Calculated properties

| Formula | Space group | Theory | Result |
|---|---|---|---|
| Ti2CuAu | P4mm | r²SCAN | EFG V_zz (Cu) -2.78 ×10²¹ V/m²; copper electric field gradient (EFG) asymmetry parameter 0.00; Cu quadrupolar coupling constant C_Q (absolute value) 14.8 MHz; highest ν_NQR(Cu) 7.38 MHz |
| ordered Rb0.5Na1.5Ga2Se3 | No. 12 | r²SCAN+rVV10 | Ga quadrupolar coupling constant C_Q (absolute value) 35.1 MHz; highest ν_NQR(Ga) 17.6 MHz |
| Li7NpO6 | No. 146 | r²SCAN | calculated bandgap 1.25 eV |
| Na10YbSn12 | I-43m | HSE | calculated minimum direct band gap 1.09 eV; calculated band gap in the presence of spin-orbit coupling 1.03 eV; calculated smallest direct gap including spin–orbit coupling (SOC) 1.05 eV |